With DFT-r2SCAN, we obtain for Cu$_2$GeMgTe$_4$ (I$\bar{4}$2m) (2 GPa) a lowest q = 0 optical phonon frequency ν$_{opt}$ (minus sign if imaginary) of 44.92 cm⁻¹.

With DFT-r2SCAN, we obtain for WMoPt4 (P4/mmm) a mean atomic volume of 15 Å3/atom.